DFT results

compound, symmetry, theory, result
LaRhPd2Al4, R-3m, r2SCAN, nearest neighbours (Rh–Al) 2.53 Å; nearest neighbours (Pd–Al) 2.57 Å; nearest neighbours (La–Al) 3.22 Å
K2Li2NpSe4, C2/m, r2SCAN+rVV10, nearest neighbours (Li–Se) 2.52 Å; nearest neighbours (Np–Se) 2.82 Å; nearest neighbours (K–Se) 3.36 Å
Sc2Cr4Co3C3, C2/c, r2SCAN, nearest neighbours (Cr–C) 1.93 Å; nearest neighbours (Sc–C) 2.28 Å; nearest neighbours (Co–Co) 2.52 Å
ZrNi9In2, R-3m, r2SCAN, nearest neighbours (Ni–Ni) 2.37 Å; nearest neighbours (Ni–In) 2.74 Å; nearest neighbours (Zr–Ni) 2.77 Å
C2H12Cl4N4O2OsS2, P-4, r2SCAN+rVV10, nearest neighbours (O–H) 0.97 Å; nearest neighbours (N–H) 1.01 Å; nearest neighbours (C–N) 1.31 Å; nearest neighbours (C–S) 1.75 Å; nearest neighbours (Os–S) 2.27 Å; nearest neighbours (Os–Cl) 2.35 Å
TaPd5Al2, I4/mmm, r2SCAN, nearest neighbours (Pd–Al) 2.61 Å; nearest neighbours (Pd–Pd) 2.79 Å; nearest neighbours (Ta–Pd) 2.79 Å
Ir5Zn2GaB2, P4/mbm, r2SCAN, nearest neighbours (Ir–B) 2.14 Å; nearest neighbours (Ir–Ga) 2.56 Å; nearest neighbours (Zn–B) 2.61 Å
Mg2AgIn3, Pmm2, r2SCAN, nearest neighbours (Ag–In) 2.81 Å; nearest neighbours (Mg–Ag) 2.99 Å; nearest neighbours (In–In) 3.03 Å; nearest neighbours (Mg–Mg) 3.11 Å
TiNb3O2Cl7, C2/c, r2SCAN+U, nearest neighbours (Ti–O) 1.92 Å; nearest neighbours (Nb–O) 1.99 Å; nearest neighbours (Nb–Cl) 2.42 Å; nearest neighbours (Ti–Cl) 2.45 Å
BaPdZn, P-6m2, r2SCAN, nearest neighbours (Pd–Zn) 2.58 Å; nearest neighbours (Ba–Pd) 3.46 Å
Tl2Co3AcF12, R-3, r2SCAN+U, nearest neighbours (Co–F) 1.96 Å; nearest neighbours (Tl–F) 2.57 Å; nearest neighbours (Ac–F) 2.59 Å
ScCoPdSn, F-43m, r2SCAN, nearest neighbours (Co–Sn) 2.78 Å; nearest neighbours (Sc–Co) 2.78 Å; nearest neighbours (Sc–Pd) 2.78 Å
K2Sc2HfS6, C2/m, r2SCAN, nearest neighbours (Hf–S) 2.56 Å; nearest neighbours (Sc–S) 2.60 Å; nearest neighbours (K–S) 3.16 Å
BaPd2Bi, Pmmn, r2SCAN+rVV10, nearest neighbours (Pd–Bi) 2.78 Å; nearest neighbours (Ba–Pd) 3.10 Å
LuCu3Al2, Cmmm, r2SCAN, nearest neighbours (Cu–Cu) 2.48 Å; nearest neighbours (Cu–Al) 2.52 Å; nearest neighbours (Lu–Cu) 2.90 Å
Mo4Ru, C2/m, r2SCAN, nearest neighbours (Mo–Ru) 2.69 Å; nearest neighbours (Mo–Mo) 2.71 Å
ZrNiIr2, P4/mmm, r2SCAN, nearest neighbours (Ni–Ir) 2.74 Å; nearest neighbours (Zr–Ir) 2.74 Å
Ba2IrN, P4/mmm, r2SCAN+rVV10, nearest neighbours (Ir–N) 1.88 Å; nearest neighbours (Ba–N) 2.84 Å
NaScPo2, R-3m, r2SCAN+rVV10, nearest neighbours (Sc–Po) 3.02 Å; nearest neighbours (Na–Po) 3.25 Å
Nb6Mo5Zn, Immm, r2SCAN, nearest neighbours (Nb–Mo) 2.75 Å; nearest neighbours (Nb–Zn) 2.81 Å
NaCr3Se3, P63/m, r2SCAN, nearest neighbours (Cr–Se) 2.54 Å; nearest neighbours (Na–Se) 3.28 Å
Ge2S3Br2, P-1, r2SCAN+rVV10, nearest neighbours (Ge–S) 2.22 Å; nearest neighbours (Ge–Br) 2.28 Å
YPt2Cu2, I4/mmm, r2SCAN, nearest neighbours (Pt–Cu) 2.54 Å; nearest neighbours (Y–Pt) 2.97 Å
Y2GaAlC, P4/mmm, r2SCAN, nearest neighbours (Al–C) 1.95 Å; nearest neighbours (Y–C) 2.49 Å; nearest neighbours (Y–Ga) 3.16 Å